[HISS] an As dangling bond (backed by one As, one Ga and one In) with O in place of the As near the interface of Al2O3 on As-terminated In0.5Ga0.5As(001), 0.9 Å into the In0.5Ga0.5As from interface 1, the upper As-terminated (001) face of In0.5Ga0.5As against Al2O3 (remark: one site in one model; one charge is only metastable; the defect moves or rebonds away from this site; its depth differs with its charge; the same calculation in HSE06 missed its lab check): Fermi level position above the In0.5Ga0.5As VBM where the stable charge state changes between +2 and +1 = -1.17 eV